DFT results

Within r2SCAN+rVV10, Mg3PoSe2 in Imm2 is found to have a ρ of 4.19 g/cm3, an energy above the convex hull of competing phases of 37 meV atom⁻¹ and an E_coh of 3.41 eV per atom. Within PBE, CaNiC2 in P1 is found to have a ρ of 4.01 g/cm3, an energy above the convex hull of competing phases of 4 meV atom⁻¹ and an E_coh of 5.78 eV per atom. Within PBE, CaBe2N2 in P-3m1 is found to have a ρ of 3.10 g/cm3, an energy above the convex hull of competing phases of 86 meV atom⁻¹ and an E_coh of 4.99 eV per atom. K3LaSb2 in P21/m was studied in r2SCAN, where its ρ equals 3.52 g/cm3, its energy above the convex hull of competing phases equals 67 meV atom⁻¹ and its E_coh equals 2.75 eV per atom. La2TeI4 in C2/c (no spin) was studied in r2SCAN+D4, where its ρ equals 5.68 g/cm3. Be3O(CN2)2 in P3m1 was studied in r2SCAN, where its ρ equals 2.43 g/cm3 and its E_coh equals 5.80 eV per atom. Within r2SCAN+rVV10, KBa2CrTe5 in Amm2 is found to have a ρ of 5.60 g/cm3, an energy above the convex hull of competing phases of 41 meV atom⁻¹, an E_coh of 3.67 eV per atom and a N(EF) of 0.23 per eV per atom. CsLaI3 in P63/mmc was studied in r2SCAN+rVV10, where its ρ equals 4.65 g/cm3, its energy above the convex hull of competing phases equals 44 meV atom⁻¹, its E_coh equals 3.54 eV per atom and its N(EF) equals 0.37 per eV per atom.